DFT results

PBEsol gives Cu3In2Ag [Amm2, No. 38] a density of states within about 0.2 eV of the Fermi level of 0.247 states/eV per atom.
PBEsol gives Ti2ZrSe2Te4 [P3m1, No. 156] (-1.6% biaxial strain in the (0001) plane) a density of states within about 0.2 eV of the Fermi level of 0.634 states/eV per atom.
AM05 gives Pd3Se [Cmcm, No. 63] a density of states within about 0.2 eV of the Fermi level of 0.439 states/eV per atom.
mBEEF predicts that BaSn [Cmcm, No. 63] (remark: doubtful) has a density of states within about 0.2 eV of the Fermi level of 0.291 states/eV per atom.
HSE06 gives ordered SnHgSe0.5Te1.5 [R-3m, No. 166] a density of states within about 0.2 eV of the Fermi level of 0.253 states/eV per atom.
PBEsol+SOC gives CoCd [P6/mmm, No. 191] (spins parallel) a density of states within about 0.2 eV of the Fermi level of 0.767 states/eV per atom, a largest spin moment on one atom of 1.382 μB and a largest orbital moment on one atom, in size of 0.084 μB.
BLYP predicts that YZn2Al [P63/mmc] (on the lattice of YPd2Al) has a density of states within about 0.2 eV of the Fermi level of 0.223 states/eV per atom.
HSE12s gives Mo4NbN4 [I4/m, No. 87] a density of states within about 0.2 eV of the Fermi level of 0.225 states/eV per atom.
r2SCAN predicts that MnPtNi2 [P4/mmm, No. 123] has a density of states within about 0.2 eV of the Fermi level of 0.533 states/eV per atom, a mean Fermi velocity of 4.742 10⁵ m/s, a spin polarisation near the Fermi level of -22.83 % and a largest spin moment on one atom of 3.814 μB.
PBEsol gives Gd3SnO [Pm-3m, No. 221] a density of states within about 0.2 eV of the Fermi level of 1.334 states/eV per atom, a spin polarisation near the Fermi level of -40.14 % and a largest spin moment on one atom of 6.790 μB.
r2SCAN predicts that LuCu2Si [Cmcm, No. 63] (on the lattice of YCu2Si) has a density of states within about 0.2 eV of the Fermi level of 0.375 states/eV per atom.
r2SCAN predicts that Pt2Al [P63/mmc, No. 194] has a density of states within about 0.2 eV of the Fermi level of 0.293 states/eV per atom.